DFT results

Formula & Space group & Theory & Remark & Energy relative to the C2 ordering [meV/atom] \\
\hline
orthorhombic Mg2Sn2PAs3 & #38 & HSE12s & doubtful: it includes the strain energy of another functional's geometry & 78.43 \\